Lu2Hf5O13 (space group P-1) by r2SCANh -> calculated least direct gap 5.72 eV, calculated band gap with spin-orbit coupling 5.61 eV, density 10.33 g/cm³, energy above competing phases 18 meV/atom
InAl3O3N2 (space group P63mc) by r2SCAN meta-GGA -> calculated least direct gap 2.85 eV
LiBeF3 (space group Pnma) by r2SCAN0 -> calculated least direct gap 13.59 eV, density 3.28 g/cm³
iron oxychloride (space group Imma) by r2SCAN+rVV10 -> calculated least direct gap 1.04 eV